First-principles data

At the DFT (PBEsol) level, the band of the rock of CH2 bonded to C and N (mixed with the rock of CH3 bonded to C; 2 modes per cell) at the reacting site after the step O-H* + O-Hf(NEtMe)3* → (O)2Hf(NEtMe)2* + HNEtMe (earlier: Hf(NEtMe)4 binds at O-H and loses NEtMe as HNEtMe) on a-SiO2 terminated by OH at an areal density of 4.1 nm⁻² (A_cell = 1.5 nm²) (remark: not checked against measurements; one small patch, and a learned potential made the glass; the product may have lower forms) shows an infrared band strength per cell for out-of-plane polarisation of 0.7 km/mol.